Calculated properties

Compound & Space group & Functional & Remark & Result \\
\hline
Sn3PbCl8 & Cm & DFT (r2SCAN) & - & hole effective mass mh* harmonically averaged over directions 1.671 m_e; highest Γ-point phonon frequency of the simulation cell 229.9 cm^-1; enthalpy of mixing ΔH_mix from the P21/m end members PbCl2 and SnCl2 3.820 meV/atom \\
CsMgAgO2 & #67 & r2SCAN+D3(BJ) & - & hole effective mass mh* harmonically averaged over directions 0.694 m_e \\
ScSb3Se3Te3 & #6 & rVV10 & - & hole effective mass mh* harmonically averaged over directions 0.207 m_e; GH 19.23 GPa; E_VRH 48.33 GPa; Poisson's ratio (Voigt–Reuss–Hill average) 0.257 \\
Ga2Si2O7 & C2/m & DFT (PBEsol) & - & hole effective mass mh* harmonically averaged over directions 1.540 m_e; GH 60.83 GPa; E_VRH 164.4 GPa; Poisson's ratio (Voigt–Reuss–Hill average) 0.351; longitudinal wave speed cL in a polycrystal 7.704 km/s \\
ordered In0.5Ga0.5S0.75Se0.25 & #160 & HLE16 & - & hole effective mass mh* harmonically averaged over directions 0.778 m_e \\
K3GaP2O8 & C2/m & DFT (PBEsol) & doubtful & hole effective mass mh* harmonically averaged over directions 1.935 m_e \\
LaTiBiO6 & #149 & r2SCAN+rVV10 & doubtful & hole effective mass mh* harmonically averaged over directions 3.740 m_e \\
LiYSe2 & R3m & DFT (r2SCAN) & - & hole effective mass mh* harmonically averaged over directions 0.507 m_e \\
Cd3PFI2 & #6 & AM05 & doubtful & hole effective mass mh* harmonically averaged over directions 0.321 m_e \\
Cs2SrOsO6 & #225 & r2SCAN+D3(BJ) & doubtful & hole effective mass mh* harmonically averaged over directions 3.877 m_e \\
CaBeSe2 & #8 & DFT (r2SCAN) & doubtful & hole effective mass mh* harmonically averaged over directions 1.229 m_e \\
Rb2RuO2Cl4 & #139 & DFT (PBEsol) & doubtful & hole effective mass mh* harmonically averaged over directions 2.813 m_e \\
Cd2MgS2Te & #156 & DFT (r2SCAN) & - & hole effective mass mh* harmonically averaged over directions 0.318 m_e \\
Al3As2Sb & #44 & PBEsol+D3 & doubtful & hole effective mass mh* harmonically averaged over directions 0.217 m_e \\
Cd2PbO4 & #12 & DFT (r2SCAN) & - & hole effective mass mh* harmonically averaged over directions 1.350 m_e \\
HgPb2I4 & #12 & rev-vdW-DF2 & - & hole effective mass mh* harmonically averaged over directions 0.712 m_e; GH 3.16 GPa; E_VRH 8.06 GPa; Poisson's ratio (Voigt–Reuss–Hill average) 0.273; longitudinal wave speed cL in a polycrystal 1.370 km/s \\